Calculated properties

ordered Mg₀.₂Zn₀.₈O (Cm) (-2% biaxial strain in the (100) plane) was studied in AM05, where its conduction-band effective mass equals 0.19 m_e.
Within LDA, HfSi₂C₃ (P3m1) is found to have a conduction-band effective mass of 0.69 m_e.
Within PBE, Ta3SbO10 (Pm) is found to have a conduction-band effective mass of 0.98 m_e.
lanthanum scandate (R3̄c) (on the lattice of LaLuO3) was studied in r2SCAN, where its conduction-band effective mass equals 1.32 m_e.
Within r2SCAN, Pb7S4Se3 (R3m) (remark: doubtful) is found to have a conduction-band effective mass of 0.17 m_e.
Within r2SCAN+rVV10, SiGe (Cm) (+3% biaxial strain in the (001) plane) is found to have a conduction-band effective mass of 0.15 m_e.
Pb2ZrTiO6 (I4mm) (-1.6% biaxial strain in the (001) plane) was studied in LDA (remark: doubtful), where its conduction-band effective mass equals 0.79 m_e.
A 2D sheet of In₂SbI was studied in RPBE, where its conduction-band effective mass equals 0.09 m_e.
ZnSiSe₃ (Cm) (at 1 GPa) was studied in rVV10 (remark: doubtful), where its conduction-band effective mass equals 1.02 m_e.
Within PBE, cubic LaAlO3 (Pm-3m) is found to have a conduction-band effective mass of 0.58 m_e.
cadmium pyrovanadate (C2/m) (-1.2% biaxial strain in the (001) plane) was studied in PBE, where its conduction-band effective mass equals 1.51 m_e.
Within PBEsol, La₂Lu₂N₃F₃ (Pm) is found to have a conduction-band effective mass of 0.73 m_e.